## [1-10] asymmetric tilt boundary Σ9(111)/(-1-15) of fcc Al
PBEsol + Landauer transport results
remark: the same calculation in r2SCAN missed its lab check
resistance-area product: 0.288 fΩ m²
⟨R⟩ for electrons impinging from the (111) grain: 28.7 %
⟨R⟩ for electrons impinging from the (-1-15) grain: 31.7 %
conductance per area from the Landauer formula: 1.047 ×10¹⁵ S/m²

## Cu in Fm-3m, cubic, one chlorine atom captured by a single vacancy, Cl next to 12 Cu
r2SCAN results
remark: rough, from a coarse k-mesh
relaxation volume: 9.2 Å³